Computed values

crystal, space group, method, remark, result
rubidium aluminate (RbAlO₂), No. 227, AFQMC on cohesion (with the RPA's size correction), -, auxiliary-field QMC cohesive energy E_coh 5.28 eV per atom; correlation share of E_coh 31 %
MgCsH₃, No. 166, DFT-r2SCAN, -, elastic shear modulus 20 GPa; Young's modulus of elasticity 48 GPa
La12Co6Ga, Im-3, DFT-r2SCAN, the magnetic order is undecided, magnetization M 0.04 μB/atom
CdKGeAs₂, No. 2, G0W0@r²SCAN (with r²SCAN's spin-orbit coupling added), -, minimum vertical band gap from one-shot GW with spin-orbit coupling 1.57 eV; theoretical difference between the direct and fundamental band gaps (G0W0+SOC) 0.11 eV
Ta₂HoN₄, No. 63, DFT-r2SCAN, -, volume per atom 11.6 Å3/atom
NaAlTe2, I4/mcm, DFT-HSE06, -, theoretical minimum direct energy gap 2.03 eV
(001) Ni₅Mn₃ surface, No. 65, r²SCAN+rVV10, -, E_surf 2.68 J/m^2
sodium metaborate (NaBO₂), No. 167, DFT-HSE06, -, theoretical energy band gap 6.07 eV
Sc5ZrCu4, P4mm, DFT-r2SCAN, -, elastic shear modulus 42 GPa; Young's modulus of elasticity 108 GPa
CoZrGe₂, No. 129, DFT-r2SCAN, -, volume per atom 16.1 Å3/atom
Ti₂Ba₃O₇, No. 139, DFT-r2SCAN, -, clamped-ion permittivity ε∞ computed with the r2SCAN functional 5.15
NiAs-type scandium monotelluride, -, r²SCAN+D4, -, volume per atom 25.4 Å3/atom